Calculations on PuAl3 (Pm-3m) ((001) biaxial strain, ε = +1.5%) with HSE06 hybrid DFT (remark: doubtful: the result may have an error that comes from the set-up or the analysis) yield a largest spin moment on one atom of 5.069 μB.